Relaxed structures from a DFT study of As on Ga's site at the As core of the Lomer edge dislocation in GaAs (F-43m)

They can include metastable forms and reference structures, such as a clean host or a free molecule. Learned potentials proposed many of the starting structures, and made any amorphous part.

The defect in the dipole's cell (As281Ga279, charge +1, net moment 0.5 μB), relaxed in r2SCAN:
560
Lattice="19.9079 -20.1493 -2.0116 19.9108 20.1493 1.9971 0 0 16.0337" pbc="T T T"
Ga 19.966 -17.998 -0.006
As 22.056 -16.561 -0.008
As 18.09 -16.504 -0.006
Ga 20.439 -12.251 -0.007
Ga 24.429 -12.284 -0.01
Ga 16.542 -12.15 -0.006
Ga 12.63 -11.989 -0.006
As 26.506 -10.883 -0.011
As 18.526 -10.76 -0.007
As 22.449 -10.813 -0.009
As 10.616 -10.681 -0.006
As 14.634 -10.685 -0.007
Ga 8.633 -6.679 -0.005
Ga 12.596 -6.68 -0.008
Ga 16.492 -6.571 -0.008
Ga 20.355 -6.483 -0.01
Ga 24.358 -6.475 -0.012
Ga 28.423 -6.388 0.011
Ga 32.631 -6.39 0.009
As 10.617 -5.363 -0.005
As 6.732 -5.226 -0.004
As 14.5 -5.227 -0.007
As 18.344 -5.039 -0.007
As 22.296 -5.029 -0.007
As 26.319 -4.969 0.001
As 34.733 -4.969 0
As 30.528 -4.901 0.014
Ga 9.398 -1.238 -0.006
Ga 11.829 -1.241 -0.005
Ga 5.566 -0.82 -0.004
Ga 15.663 -0.82 -0.008
Ga 1.567 -0.738 -0.003
Ga 19.666 -0.739 -0.011
Ga 23.686 -0.691 -0.015
Ga 37.367 -0.691 -0.018
Ga 27.727 -0.604 -0.004
Ga 33.326 -0.603 -0.007
As 19.585 -19.396 2.001
Ga 18.298 -15.093 2
Ga 22.263 -15.139 1.998
As 20.332 -13.671 1.998
As 24.348 -13.735 1.996
As 16.473 -13.526 1.999
Ga 18.525 -9.368 1.998
Ga 22.445 -9.37 1.996
Ga 26.481 -9.403 1.996
Ga 10.616 -9.339 1.998
Ga 14.625 -9.34 1.997
As 8.611 -8.02 2
As 12.623 -8.02 1.997
As 16.573 -7.938 1.997
As 20.46 -7.903 1.997
As 24.45 -7.931 1.996
As 28.497 -7.893 1.996
Ga 10.611 -4.033 1.999
Ga 6.853 -3.867 2.001
Ga 14.375 -3.868 1.997
Ga 18.127 -3.629 1.996
Ga 22.055 -3.599 1.995
Ga 26.062 -3.502 1.995
Ga 34.989 -3.502 1.995
As 30.531 -3.294 1.992
As 8.794 -2.512 1.997
As 12.435 -2.514 2.001
As 5.14 -2.21 2.001
As 16.09 -2.21 1.998
As 19.999 -2.142 1.996
As 23.948 -2.106 1.995
As 37.102 -2.106 1.993
As 27.971 -1.994 1.997
As 33.081 -1.994 1.994
Ga 8.19 1.914 2
Ga 13.038 1.913 1.999
Ga 4.066 2.103 2.004
Ga 17.164 2.102 1.996
Ga 21.175 2.151 1.995
Ga 25.105 2.218 1.994
Ga 35.947 2.218 1.993
Ga 28.793 2.664 1.992
Ga 32.256 2.66 1.994
As 10.615 3.114 2
As 6.248 3.472 2.001
As 14.982 3.47 2
As 19.085 3.587 1.997
As 23.051 3.646 1.995
As 26.771 3.922 1.992
As 34.278 3.919 1.993
As 30.526 4.263 1.993
Ga 8.598 7.724 2.002
Ga 12.635 7.724 2
Ga 16.712 7.865 1.997
Ga 20.702 7.899 1.996
Ga 24.599 8.001 1.993
Ga 28.512 8.161 1.992
As 10.616 9.248 2
As 14.635 9.265 1.997
As 18.692 9.335 1.997
As 22.615 9.391 1.994
As 26.509 9.465 1.993
Ga 24.65 13.58 1.993
Ga 16.787 13.675 1.997
Ga 20.788 13.667 1.995
As 18.846 15.121 2
As 22.799 15.11 1.996
Ga 19.964 -17.999 4.007
As 22.054 -16.561 4.003
As 18.089 -16.503 4.008
Ga 20.439 -12.251 4.003
Ga 24.428 -12.283 4.002
Ga 16.542 -12.15 4.003
Ga 12.63 -11.989 4.002
As 26.506 -10.883 4.003
As 18.526 -10.76 4.003
As 22.449 -10.813 4.002
As 10.616 -10.681 4.003
As 14.634 -10.685 4.002
Ga 8.633 -6.679 4.005
Ga 12.596 -6.68 4.002
Ga 16.492 -6.571 4.002
Ga 20.355 -6.483 4.003
Ga 24.358 -6.474 4.003
Ga 28.422 -6.387 3.979
Ga 32.63 -6.388 3.98
As 10.617 -5.363 4.003
As 6.732 -5.226 4.005
As 14.5 -5.227 4.003
As 18.344 -5.039 4.001
As 22.296 -5.029 3.999
As 26.318 -4.968 3.99
As 34.733 -4.969 3.989
As 30.527 -4.898 3.972
Ga 9.398 -1.238 4.004
Ga 11.829 -1.241 4.005
Ga 5.566 -0.82 4.007
Ga 15.663 -0.82 4.003
Ga 1.567 -0.738 4.011
Ga 19.666 -0.738 4.003
Ga 23.687 -0.691 4.005
Ga 37.367 -0.69 4.003
Ga 27.727 -0.603 3.995
Ga 33.327 -0.603 3.995
As 7.756 0.533 4.005
As 13.475 0.531 4.005
As 3.695 0.7 4.009
As 17.538 0.699 4.003
As 21.557 0.753 4.002
As 25.567 0.841 4.009
As 35.485 0.84 4.006
As 29.274 1.312 3.988
As 31.774 1.307 3.989
Ga 10.616 4.641 4.006
Ga 6.406 4.915 4.007
Ga 14.825 4.913 4.004
Ga 18.877 5.01 4.002
Ga 22.843 5.057 4.001
Ga 26.68 5.295 3.996
Ga 34.371 5.293 3.997
Ga 30.527 5.564 3.995
As 8.582 6.22 4.007
As 12.65 6.22 4.005
As 16.791 6.413 4.004
As 20.809 6.478 4.001
As 24.668 6.625 3.998
As 28.518 6.827 3.996
As 32.535 6.826 3.996
Ga 10.617 10.743 4.007
Ga 14.661 10.747 4.005
Ga 18.697 10.779 4.003
Ga 22.617 10.783 3.999
Ga 26.518 10.81 3.998
As 16.692 12.218 4.004
As 20.681 12.246 4.001
As 24.57 12.212 3.998
As 12.646 12.256 4.006
Ga 23.014 16.521 4
Ga 19.087 16.551 4.003
As 21.143 18.008 4.001
As 19.563 -19.403 6.007
Ga 18.297 -15.093 6.011
Ga 22.262 -15.139 6.008
As 20.331 -13.671 6.008
As 24.348 -13.735 6.007
As 16.471 -13.527 6.007
Ga 18.524 -9.368 6.007
Ga 22.447 -9.37 6.007
Ga 26.494 -9.388 6.004
Ga 30.525 -9.388 5.999
Ga 10.616 -9.34 6.007
Ga 14.624 -9.341 6.006
As 8.611 -8.02 6.009
As 12.623 -8.021 6.006
As 16.572 -7.939 6.007
As 20.461 -7.905 6.007
As 24.452 -7.93 6.007
As 28.505 -7.862 5.999
Ga 10.611 -4.032 6.007
Ga 6.846 -3.866 6.01
Ga 14.383 -3.866 6.006
Ga 18.151 -3.628 6.005
Ga 22.117 -3.597 6.003
Ga 26.206 -3.52 6
Ga 34.847 -3.521 6
Ga 30.527 -3.33 5.968
As 8.791 -2.513 6.006
As 12.438 -2.515 6.011
As 5.126 -2.213 6.01
As 16.104 -2.212 6.006
As 20.036 -2.146 6.004
As 24.042 -2.116 6.002
As 37.01 -2.116 5.999
As 28.201 -2.016 5.986
As 32.852 -2.016 5.985
Ga 8.189 1.914 6.011
Ga 13.039 1.913 6.009
Ga 4.065 2.102 6.014
Ga 17.166 2.101 6.007
Ga 21.176 2.15 6.007
Ga 25.104 2.218 6.013
Ga 35.948 2.218 6.01
Ga 28.791 2.661 5.988
Ga 32.258 2.658 5.988
As 10.615 3.114 6.01
As 6.247 3.472 6.012
As 14.984 3.469 6.01
As 19.086 3.587 6.008
As 23.051 3.646 6.009
As 26.77 3.922 6
As 34.279 3.919 6
As 30.526 4.259 5.995
Ga 8.598 7.724 6.012
Ga 12.635 7.724 6.01
Ga 16.712 7.865 6.009
Ga 20.703 7.898 6.006
Ga 24.599 8.001 6.002
Ga 28.513 8.16 6
As 10.617 9.248 6.013
As 14.635 9.266 6.012
As 18.692 9.335 6.008
As 22.615 9.391 6.004
As 26.509 9.465 6.002
Ga 24.65 13.58 6.004
Ga 16.786 13.676 6.012
Ga 20.788 13.667 6.007
As 18.846 15.121 6.005
As 22.799 15.11 6.004
Ga 19.955 -18.003 8.011
As 22.048 -16.564 8.01
As 18.076 -16.514 8.011
Ga 24.432 -12.278 8.009
Ga 16.54 -12.151 8.012
Ga 20.44 -12.249 8.011
Ga 12.628 -11.992 8.012
As 26.51 -10.875 8.009
As 18.525 -10.761 8.011
As 22.45 -10.812 8.01
As 10.616 -10.681 8.012
As 14.633 -10.687 8.011
Ga 8.632 -6.678 8.013
Ga 12.597 -6.679 8.009
Ga 16.496 -6.569 8.01
Ga 20.362 -6.48 8.009
Ga 24.37 -6.467 8.008
Ga 28.465 -6.364 8.004
Ga 32.586 -6.364 8.004
As 10.617 -5.363 8.012
As 6.729 -5.226 8.013
As 14.502 -5.227 8.011
As 18.35 -5.039 8.009
As 22.308 -5.028 8.008
As 26.347 -4.972 8.006
As 34.704 -4.972 8.006
As 30.525 -4.84 7.984
Ga 9.397 -1.238 8.012
Ga 11.83 -1.24 8.013
Ga 5.557 -0.822 8.015
Ga 15.671 -0.821 8.01
Ga 1.549 -0.742 8.017
Ga 19.683 -0.742 8.009
Ga 23.719 -0.699 8.007
Ga 37.333 -0.698 8.005
Ga 27.813 -0.625 8.003
Ga 33.24 -0.625 8.002
As 7.751 0.531 8.013
As 13.479 0.529 8.014
As 3.683 0.697 8.017
As 17.548 0.696 8.01
As 21.577 0.746 8.008
As 25.613 0.817 8.006
As 35.439 0.817 8.003
As 29.28 1.336 8.003
As 31.769 1.334 8.003
Ga 10.616 4.642 8.015
Ga 6.406 4.915 8.017
Ga 14.825 4.914 8.013
Ga 18.878 5.01 8.012
Ga 22.844 5.056 8.012
Ga 26.682 5.295 8.003
Ga 34.369 5.293 8.003
Ga 30.527 5.559 8
As 8.582 6.221 8.017
As 12.65 6.221 8.015
As 16.792 6.413 8.014
As 20.81 6.478 8.012
As 24.669 6.624 8.006
As 28.52 6.826 8.004
As 32.533 6.826 8.003
Ga 14.649 10.761 8.013
Ga 18.695 10.78 8.013
Ga 22.617 10.783 8.009
Ga 26.518 10.809 8.007
As 16.69 12.219 8.015
As 20.681 12.245 8.011
As 24.57 12.212 8.008
As 12.637 12.286 8.011
Ga 22.99 16.522 8.009
Ga 19.027 16.552 8.01
As 21.107 18.003 8.009
As 19.563 -19.403 10.015
Ga 18.297 -15.094 10.011
Ga 22.262 -15.139 10.012
As 20.331 -13.672 10.012
As 24.349 -13.733 10.012
As 16.471 -13.528 10.016
Ga 18.527 -9.367 10.014
Ga 22.451 -9.366 10.013
Ga 26.499 -9.383 10.013
Ga 30.525 -9.387 10.012
Ga 10.616 -9.339 10.015
Ga 14.625 -9.34 10.014
As 8.611 -8.02 10.017
As 12.623 -8.02 10.014
As 16.574 -7.938 10.014
As 20.464 -7.903 10.014
As 24.458 -7.926 10.013
As 28.511 -7.86 10.012
Ga 10.611 -4.032 10.015
Ga 6.844 -3.865 10.018
Ga 14.384 -3.866 10.014
Ga 18.155 -3.627 10.013
Ga 22.123 -3.597 10.012
Ga 26.213 -3.518 10.012
Ga 34.839 -3.518 10.011
Ga 30.526 -3.355 10.011
As 8.79 -2.513 10.014
As 12.439 -2.515 10.018
As 5.123 -2.213 10.018
As 16.107 -2.213 10.014
As 20.041 -2.147 10.013
As 24.049 -2.117 10.012
As 37.002 -2.117 10.009
As 28.215 -2.024 10.012
As 32.836 -2.024 10.011
Ga 8.186 1.913 10.018
Ga 13.041 1.913 10.017
Ga 4.059 2.1 10.021
Ga 17.171 2.1 10.014
Ga 21.185 2.146 10.012
Ga 25.125 2.201 10.012
Ga 35.927 2.201 10.009
Ga 28.791 2.67 10.01
Ga 32.259 2.668 10.011
As 10.615 3.113 10.018
As 6.245 3.471 10.019
As 14.986 3.468 10.018
As 19.092 3.584 10.014
As 23.065 3.636 10.012
As 26.77 3.925 10.009
As 34.28 3.923 10.01
As 30.526 4.266 10.009
Ga 8.601 7.731 10.019
Ga 12.632 7.731 10.017
Ga 16.708 7.87 10.016
Ga 20.7 7.901 10.014
Ga 24.601 8 10.011
Ga 28.514 8.158 10.009
As 10.616 9.258 10.018
As 14.631 9.274 10.018
As 18.69 9.337 10.016
As 22.616 9.39 10.012
As 26.51 9.464 10.011
Ga 24.647 13.581 10.012
Ga 16.773 13.682 10.017
Ga 20.78 13.67 10.014
As 18.834 15.122 10.015
As 22.793 15.11 10.012
Ga 19.964 -17.999 12.015
As 22.054 -16.562 12.015
As 18.089 -16.504 12.014
Ga 20.439 -12.251 12.016
Ga 24.432 -12.279 12.016
Ga 16.542 -12.151 12.019
Ga 12.63 -11.99 12.02
As 26.51 -10.876 12.015
As 18.526 -10.76 12.018
As 22.449 -10.813 12.015
As 10.616 -10.681 12.02
As 14.634 -10.686 12.018
Ga 8.632 -6.678 12.021
Ga 12.597 -6.679 12.018
Ga 16.496 -6.569 12.017
Ga 20.362 -6.48 12.017
Ga 24.37 -6.467 12.017
Ga 28.465 -6.364 12.02
Ga 32.586 -6.364 12.02
As 10.617 -5.363 12.02
As 6.729 -5.226 12.021
As 14.502 -5.227 12.019
As 18.35 -5.039 12.017
As 22.308 -5.028 12.017
As 26.347 -4.972 12.017
As 34.704 -4.972 12.017
As 30.525 -4.84 12.038
Ga 9.397 -1.238 12.019
Ga 11.83 -1.24 12.02
Ga 5.557 -0.822 12.023
Ga 15.671 -0.821 12.018
Ga 1.549 -0.742 12.025
Ga 19.683 -0.742 12.017
Ga 23.72 -0.699 12.016
Ga 37.333 -0.699 12.014
Ga 27.814 -0.625 12.021
Ga 33.239 -0.625 12.019
As 7.751 0.531 12.021
As 13.479 0.529 12.021
As 3.683 0.697 12.024
As 17.548 0.696 12.018
As 21.577 0.746 12.016
As 25.613 0.817 12.018
As 35.439 0.817 12.015
As 29.28 1.336 12.017
As 31.769 1.334 12.018
Ga 10.616 4.644 12.021
Ga 6.407 4.917 12.023
Ga 14.823 4.916 12.02
Ga 18.877 5.01 12.016
Ga 22.843 5.056 12.011
Ga 26.682 5.294 12.016
Ga 34.369 5.292 12.016
Ga 30.526 5.559 12.018
As 8.583 6.224 12.023
As 12.648 6.224 12.021
As 16.79 6.414 12.019
As 20.81 6.477 12.015
As 24.669 6.623 12.015
As 28.52 6.826 12.015
As 32.533 6.825 12.014
Ga 14.643 10.767 12.021
Ga 18.691 10.783 12.019
Ga 22.615 10.784 12.016
Ga 26.517 10.81 12.014
As 16.684 12.223 12.021
As 20.677 12.247 12.017
As 24.569 12.212 12.015
As 12.631 12.289 12.023
Ga 22.987 16.522 12.017
Ga 19.021 16.553 12.02
As 21.101 18.002 12.018
As 19.585 -19.397 14.021
Ga 18.298 -15.093 14.022
Ga 22.263 -15.139 14.021
As 20.332 -13.671 14.021
As 24.349 -13.735 14.019
As 16.473 -13.527 14.024
Ga 18.525 -9.368 14.022
Ga 22.447 -9.37 14.019
Ga 26.493 -9.389 14.021
Ga 30.525 -9.389 14.025
Ga 10.616 -9.339 14.023
Ga 14.625 -9.341 14.021
As 8.611 -8.02 14.025
As 12.623 -8.021 14.022
As 16.573 -7.938 14.022
As 20.461 -7.905 14.02
As 24.452 -7.931 14.018
As 28.505 -7.864 14.025
Ga 10.611 -4.032 14.024
Ga 6.845 -3.866 14.026
Ga 14.383 -3.866 14.022
Ga 18.151 -3.628 14.021
Ga 22.117 -3.598 14.022
Ga 26.206 -3.521 14.024
Ga 34.847 -3.521 14.023
As 8.79 -2.513 14.022
As 12.438 -2.515 14.026
As 5.126 -2.213 14.027
As 16.104 -2.212 14.023
As 20.036 -2.146 14.022
As 24.042 -2.116 14.022
As 37.009 -2.116 14.02
As 28.201 -2.016 14.039
As 32.852 -2.016 14.037
Ga 8.189 1.914 14.024
Ga 13.038 1.913 14.023
Ga 4.065 2.102 14.027
Ga 17.165 2.101 14.02
Ga 21.176 2.15 14.016
Ga 25.104 2.218 14.01
Ga 35.947 2.217 14.008
Ga 28.791 2.661 14.032
Ga 32.258 2.658 14.033
As 10.615 3.114 14.024
As 6.248 3.472 14.025
As 14.983 3.47 14.024
As 19.086 3.586 14.02
As 23.051 3.646 14.015
As 26.771 3.921 14.019
As 34.279 3.919 14.02
As 30.525 4.259 14.024
Ga 8.601 7.73 14.027
Ga 12.632 7.73 14.026
Ga 16.708 7.869 14.022
Ga 20.702 7.898 14.019
Ga 24.599 8.001 14.018
Ga 28.513 8.16 14.018
As 10.616 9.258 14.028
As 14.631 9.273 14.024
As 18.691 9.335 14.021
As 22.615 9.39 14.019
As 26.509 9.465 14.018
Ga 24.647 13.581 14.019
Ga 16.773 13.682 14.025
Ga 20.78 13.67 14.022
As 18.834 15.122 14.024
As 22.793 15.11 14.021
Ga 30.527 -3.33 14.053
As 7.756 0.533 16.028
As 13.475 0.531 16.029
As 3.695 0.7 16.031
As 17.537 0.699 16.025
As 21.556 0.753 16.022
As 25.567 0.841 16.014
As 35.485 0.84 16.012
As 29.274 1.311 16.031
As 31.774 1.308 16.032
Ga 10.616 4.642 16.029
Ga 6.407 4.915 16.031
Ga 14.824 4.914 16.028
Ga 18.877 5.01 16.024
Ga 22.843 5.057 16.022
Ga 26.68 5.295 16.022
Ga 34.371 5.293 16.023
Ga 30.527 5.563 16.024
As 8.583 6.222 16.03
As 12.649 6.221 16.028
As 16.791 6.413 16.026
As 20.809 6.477 16.024
As 24.668 6.625 16.023
As 28.518 6.827 16.022
As 32.535 6.826 16.021
Ga 14.649 10.76 16.029
Ga 18.695 10.779 16.025
Ga 22.617 10.783 16.023
Ga 26.518 10.81 16.022
As 16.69 12.218 16.027
As 20.68 12.245 16.024
As 24.57 12.212 16.022
As 12.638 12.284 16.035
Ga 22.99 16.522 16.025
Ga 19.027 16.552 16.029
As 21.106 18.003 16.027
